We ran hybrid DFT (HSE06) on Ca2NbIrO6 (Fm-3m) and found that its electron band mass is 0.96 m₀.
We ran hybrid DFT (HSE06) on gamma-Si₃N₄ (Fd-3m, no. 227) (-1.5% biaxial strain in the (111) plane) and found that its calculated band gap is 4.77 eV. In the lab, unstrained Si3N4 (c (cubic), Fd-3m) shows a band gap of 4.8 eV.
We ran DFT-PBEsol on Mg2MnSe3 (Imm2) (spins up-up-down) and found that its largest atomic spin magnetic moment is 4.207 μ_B and its energy relative to the ferromagnetically initialized state is -50.75 meV per Mn atom.
When Ge₂Bi₂Te₅ (P1, no. 1) (P1 order with 61% unlike pairs) is calculated with PET-OMat-S (machine-learned potential), the modulus of rigidity (Hill average) is 13.14 GPa, the polycrystalline Young's modulus (Hill) is 32.28 GPa, the frequency of the highest optical mode at Γ in the computed cell is 161.9 cm⁻¹, the relative energy vs. Cm ordering is 1.328 meV atom⁻¹, the Poisson's ratio ν_H in the Hill approximation is 0.229 and the v_L (polycrystal) is 2.395 km/s.
When Cd₂HgS₃ (I4/mmm, no. 139) is calculated with r2SCAN-L, the electronic density of states near the Fermi level (within about 0.2 eV) is 0.173 states/eV per atom.
When Sc₄ZrAg (P4/mmm, no. 123) (+1.6% biaxial strain in the (001) plane) is calculated with hybrid DFT (HSE06), the volume per atom is 23.9 A^3/atom.
We ran EAM (force field) on CrSi2-type WAl₂ and found that its volume per atom is 16.4 A^3/atom.
We ran rVV10 on ErSeBr (Pmmn, no. 59) (remark: not the ground state) and found that its D_calc is 5.894 g/cm^3, its mean distance to the closest neighbouring atom is 2.827 Å, its lattice parameter b is 5.658 Å and its Br-site bond length averaged over the 2 nearest neighbours is 2.816 Å.